Computed values

[r2SCAN+rVV10] film of NiSb2 (010) on TiH2 (101): ideal work of separation = 1.15 J m⁻², minimum atom–atom distance between film and substrate = 2.34 Å, contact potential = 0.52 eV